Calculated properties

We ran HISS on a freestanding sheet of monoclinic InSbTe2 (P2_1/m, #11) (2 ML) (remark: doubtful) and found that its work function φ is 4.3 eV. When the (11-20) surface of Co3PtNi2 (P3m1) (6.4 Å film) is calculated with r2SCAN, the mean distance to the closest neighbouring atom is 2.378 Å, the slab thickness between the outermost nuclei is 5.452 Å and the min. internuclear distance is 2.291 Å. When substitutional bromine on the selenium site (site 2 of 3) in triclinic In2ZnSSe3 (P1, #1) (1/15 substitution) is calculated with PET-OMat-S (machine-learned potential), the substitution energy E_sub is -0.1 eV. We ran PBEsol on substitutional arsenic on the silicon site (next to 8 Mo and 2 P) in tetragonal Mo10Si5P (I422, #97) (1/15 substitution) and found that its average DOS within approximately ±0.4 eV of the Fermi level is 0.720 states/eV per atom. We ran HSEsol on the (001) surface of PtGeSb (P21/c) (11.7 Å film) and found that its computed Eg is 0.0 eV. We ran PBEsol on the (10-10) surface of LaIrSn (P-62m) (19.3 Å film) and found that its E_surf is 1.2 J m⁻². When substitutional copper on the cobalt site in inverse Heusler CoMn2Ge (F-43m, #216) (1/8 substitution) is calculated with PET-OMat-S (machine-learned potential), the substitution energy E_sub is 1.1 eV. When L12 Co3Ti (Pm-3m, #221) is calculated with PBEsol (remark: doubtful: the k-mesh, or the interpolation on it, may be too coarse), the average DOS within approximately ±0.4 eV of the Fermi level is 1.244 states/eV per atom, the near-EF spin polarization is -42.84 % and the maximum spin magnetic moment on a single atom is 0.948 μB. We ran r2SCAN on a rhombohedral CoIr3(11-20) slab (R-3m, #166) (4.0 Å thick layer) (remark: doubtful) and found that its work function φ is 4.8 eV. We ran r2SCAN+rVV10 on monoclinic Bi2SbGaTe6 (Pm, #6) and found that its a-axis lattice constant is 7.426 Å, its b lattice parameter is 4.242 Å, its c is 10.58 Å, its calculated density is 6.998 g/cm^3, its mean distance to the closest neighbouring atom is 2.932 Å and its angle β between the conventional lattice vectors a and c is 101.8 °. We ran PBEsol+DMFT on monoclinic PdRb2Cl4F2 (C2/m, #12) and found that its maximum PM-phase persistent d-shell moment is 0.000 μB and its largest instantaneous d-electron local moment is 1.077 μB. We ran PBEsol on a tetragonal Fe4YGe2(100) slab (P4_2/mnm, #136) (3.6 Å thick layer) and found that its work function φ is 4.4 eV. We ran r2SCAN-L on Nb substituting for Pd in Pd2In3 (P-3m1) (8.33% Nb) and found that its average DOS within approximately ±0.4 eV of the Fermi level is 0.386 states/eV per atom. We ran MACE-MPA-0+D3(BJ) (machine-learned potential) on the neutral titanium vacancy (site 1 of 3) in monoclinic Ti3Si5C8 (Pm, #6) (relative to the pure elements, supercell of 32 atoms) and found that its E_f is 1.4 eV. We ran MN12-SX on the neutral chromium vacancy (next to 10 Al and 4 Cr) in orthorhombic AlCr (Pnma, #62) (calculated in a cell of 32 atoms) (remark: doubtful) and found that its computed E_LUMO − E_HOMO is 0.000 eV, its total spin magnetic moment of the cell is 2 μB and its maximum spin magnetic moment on a single atom is 3.221 μB. When neutral antisite selenium on the sulfur sublattice (site 3 of 7) in monoclinic ordered Hf0.75Ti0.25S1.75Se0.25 (Cm, #8) (relative to the pure elements, supercell of 36 atoms) is calculated with r2SCAN+D3(BJ), the E_f is 0.5 eV.